Calculated properties

Crystal, System, Theory, Remark, "Outward translational energy of desorbed H2O (estimated, 1.096 eV recoil) [eV]"
"reconstructed a-SiO2 surface with OH, further modified with 1.4 HCl per nm²", "recoil ejection of H2O from the surface, non-covalently held H2O, kicked as one body along the outward surface normal, O depth 2.30 Å from the topmost atom, 1.45 nm² cell, 0 K", r2SCAN molecular dynamics, "not checked against measurements; may be off, as the trajectory didn't conserve energy well; a learned potential made the glass", 0.04